Simulation summary

Calculations on Au2CoLa5N (Cmc21) with r2SCAN meta-GGA yield a La 5d electron count per atom (filled states) of 2.0, a barycentre of the filled part of the La 5d band referenced to the Fermi energy of -2.03 eV, a La 4f electron count per atom (filled states) of 0.2, a barycentre of the filled part of the La 4f band referenced to the Fermi energy of -2.01 eV, a Co 3d electron count per atom (filled states) of 8.0 and a barycentre of the filled part of the Co 3d band referenced to the Fermi energy of -1.79 eV. With r2SCAN+rVV10, we obtain for DyHI2 (R3m) a ΔH_f of -1.4 eV atom⁻¹. With r2SCAN meta-GGA, we obtain for Mg8CaSr3 (R3m) an Im ε_inter at ħω = 3 eV of 7.0 and an Im ε_inter at ħω = 5 eV of 2.0. Calculations on NpRb2Si3O9 (P63/m) with r2SCAN meta-GGA yield an electron effective mass along [001] of 11 m₀. With HSE06 hybrid DFT, we obtain for KFeTiS3 (Cmcm) a calculated smallest direct gap of 1.07 eV. With r2SCAN+rVV10, we obtain for PbCs2Br2F2 (I4/mmm) an effective mass of holes in the a–b plane of 0.69 m₀. Calculations on Ba4Bi2O (P21/m) with r2SCAN with spin–orbit coupling yield a valence-band spin splitting of 0.00 meV, a valence-band linear Rashba/Dresselhaus spin-splitting coefficient of 0.00 eV Å, a conduction-band spin splitting of 0.00 meV and a k-linear conduction-band spin-splitting coefficient of 0.00 eV Å. Calculations on NiMn4Hf5 (P4/mmm) with r2SCAN meta-GGA yield a worst-axis ρ_0λ of 136 ×10⁻¹⁶ Ω m². Calculations on SnZn2Li4Ge (P-4m2) with HSE06 hybrid DFT yield a calculated band gap with SOC of 0.00 eV. With r2SCAN meta-GGA, we obtain for LaCdSnH (P4/nmm) a reflectance at 450 nm of 55 %, a reflectance at 550 nm of 56 %, a reflectance at 633 nm of 53 % and a reflectance at 650 nm of 52 %. Calculations on FePd3 (R-3m) with r2SCAN meta-GGA (remark: metallic, and in good metals electrons carry most of the heat) yield a bulk modulus divided by modulus of rigidity of 2.91, a speed of longitudinal sound waves of 4.90 km s⁻¹, a speed of sound (transverse waves) of 2.38 km s⁻¹, a mean sound velocity v_m of 2.67 km s⁻¹, a T_Debye of 327 K and a κ_L,min of 0.91 W/(m K). With r2SCAN+rVV10, we obtain for Na2Y2NpS6 (C2/m) a hole effective mass along the a axis of 5.0 m₀ and a hole eff. mass (b direction) of 22 m₀. With r2SCAN with spin–orbit coupling, we obtain for AuLaSrTeSe2 (Cmcm) a valence-band spin splitting of 0.00 meV, a valence-band linear Rashba/Dresselhaus spin-splitting coefficient of 0.00 eV Å, a conduction-band spin splitting of 0.00 meV and a k-linear conduction-band spin-splitting coefficient of 0.00 eV Å. Calculations on Ga2InLiF8 (P-3) with r2SCAN meta-GGA yield an effective mass of holes in the a–b plane of 3.2 m₀ and a hole effective mass along [001] of 15 m₀. With r2SCAN meta-GGA, we obtain for AlNi2Tb2 (Immm) an Im ε_inter at ħω = 0.5 eV of 69, an Im ε_inter at ħω = 0.75 eV of 46, an Im ε_inter at ħω = 1 eV of 35, an Im ε_inter at ħω = 1.25 eV of 33, an Im ε_inter at ħω = 1.5 eV of 23 and an Im ε_inter at ħω = 2 eV of 19. Calculations on AuSc3N (Pm-3m) with r2SCAN meta-GGA yield an abs. cross section per particle volume (small sphere in water, 400–700 nm) of 18 μm²/μm³ and an abs. cross section per particle volume (small sphere in water, 700–1350 nm) of 7.8 μm²/μm³. With r2SCAN meta-GGA, we obtain for HfNbSn4 (I4/mcm) an Im ε_inter at ħω = 3 eV of 18 and an Im ε_inter at ħω = 5 eV of 12. Calculations on C15H12F3N3 (P-1) with r2SCAN+rVV10 yield an average Bader volume of C of 9.4 Å3, an average Bader volume of H of 6.6 Å3, an average Bader volume of N of 13.8 Å3 and an average Bader volume of F of 14.6 Å3. Calculations on VNaK2F6 (R-3m) with r2SCAN+U yield a paramagnetic Curie temperature θ_p of -0.037 K. With r2SCAN meta-GGA, we obtain for Ga5MnSc6 (Immm) a ΔH_f of -0.6 eV atom⁻¹. Calculations on ZnAg3La2 (Cm) with r2SCAN meta-GGA yield a ΔH_f of -0.3 eV atom⁻¹. With r2SCAN+rVV10 shifted to the HSE06 gap, we obtain for CuLaCaTe2Se (Cmcm) a calculated absorption onset energy minus bandgap of 0.60 eV, a photon energy at which the direct absorption coefficient reaches 10 μm⁻¹ of 2.79 eV, an absorption coefficient at 589 nm from direct transitions of 4.6 per μm and an ideal solar cell efficiency for a 0.5 μm thick absorber with direct absorption only of 16.7 %. With r2SCAN shifted to the HSE06 gap, we obtain for KErSe2O8 (P-3) an ordinary refractive index at 589 nm of 1.64 and a refractive index n_c at 589 nm of 1.67. Calculations on C4H2CuN2O2 (C2/c) with r2SCAN+rVV10 yield a ΔH_f of -0.3 eV atom⁻¹. Calculations on Na3GaS3O12 (R-3) with r2SCAN meta-GGA yield a magnitude of the S quadrupole coupling constant of 5.35 MHz and a highest nuclear quadrupole resonance frequency of sulfur of 3.05 MHz. With r2SCAN meta-GGA, we obtain for InNaSe2 (R-3m) an average Bader volume of Na of 9.8 Å3, an average Bader volume of In of 16.7 Å3 and an average Bader volume of Se of 34.9 Å3. Calculations on C19H24N4O2 (P1) with r2SCAN+rVV10 yield an average Bader volume of C of 9.7 Å3, an average Bader volume of H of 6.1 Å3, an average Bader volume of O of 16.1 Å3 and an average Bader volume of N of 14.1 Å3. Calculations on Ag2NiF4 (Pbam) with r2SCAN+U shifted to the HSE06 gap yield a refractive index n (λ → ∞) of 1.76, an electronic contribution to the dielectric constant of 3.09, a real part of the complex refractive index at 589 nm of 1.79, a birefringence in the long-wavelength limit of 0.031, a double refraction for 589 nm light of 0.030 and an Abbe's number of 29. Calculations on Pt3Ni6La2Ca (R-3m) with r2SCAN meta-GGA yield a magnetic moment per atom of 0.2 μ_B/atom. With r2SCAN+U, we obtain for K2CoO3 (Cmcm) a splitting between the top valence band and the next same-spin band of 0.24 eV. With r2SCAN+rVV10, we obtain for ZnSbO2Br (P21/m) a DOS effective mass m*_DOS (holes) of 1.6 m₀, a valence-band effective DOS at 300 K of 5.2e+19 cm⁻³ and a ΔE(VB1–VB2) of 0.65 eV. Calculations on Bi3ScBa3 (P21/c) with r2SCAN+rVV10 yield an average Bader volume of Ba of 32.6 Å3, an average Bader volume of Sc of 14.2 Å3 and an average Bader volume of Bi of 61.3 Å3.